{"compound": "boundary diffusion of B along the Σ13 (510)[001] symmetric tilt GB in body-centered cubic Mo", "method": "RPBE", "remark": "the same calculation in r2SCAN missed its lab check", "energy of the substitutional B above the most stable state of B there [eV]": 1.80, "energy of the interstitial B above the most stable state of B there [eV]": 0.00}
{"compound": "B grain-boundary diffusion in fcc Rh along the Σ5 (210)[001] symmetric tilt boundary", "method": "RPBE", "remark": "the same calculation in r2SCAN missed its lab check", "energy of the substitutional B above the most stable state of B there [eV]": 1.07, "energy of the interstitial B above the most stable state of B there [eV]": 0.00}
{"compound": "B diffusion along the Σ19 (116)[1-10] symmetric tilt grain boundary in bcc W", "method": "r2SCAN", "remark": "this method missed its lab check", "energy of the substitutional B above the most stable state of B there [eV]": 1.07, "energy of the interstitial B above the most stable state of B there [eV]": 0.00}
{"compound": "B migration along the coincidence-lattice interface of Cu(111) with Si-terminated 3C-SiC(111)", "system": "matched at 13:9 surface cells, rotated by 13.9°, SiC strained by -1.4% and -1.4%", "method": "RPBE", "remark": "the same calculation in r2SCAN missed its lab check; an idealized interface", "energy of the substitutional B above the most stable state of B there [eV]": 0.66, "energy of the interstitial B above the most stable state of B there [eV]": 0.00}